Simulation summary

Calculations on Ga incorporated on the Zn sublattice adjacent to N incorporated on the O sublattice (Ga_Zn–N_O) in zincite (zinc(II) oxide) (charge +1, spin 1/2, about Cs symmetry, nucleus: Zn with 3 O at 1.93 to 1.94 Å and 1 N at 2.15 Å, 2.15 Å from the atom with the most spin) with r2SCAN on HSE06 geometries yield an eQV_zz/h (⁶⁷Zn) of 32.6 MHz and an integrated spin magnetization in the atom's Voronoi volume of 0.055 electrons.
With PBEsol on HSE06 geometries, we obtain for Zn incorporated on the Al sublattice adjacent to an interstitial H atom (Zn_Al–H_i) in wurtzite aluminium nitride (charge -1, spin 1/2, about Cs symmetry, nucleus: Zn with 4 N at 2.01 to 2.04 Å, part of the defect, 2.37 Å from the atom with the most spin) (remark: this charge is never the stable one) an eQV_zz/h (⁶⁷Zn) of -3.37 MHz and an integrated spin magnetization in the atom's Voronoi volume of 0.002 electrons.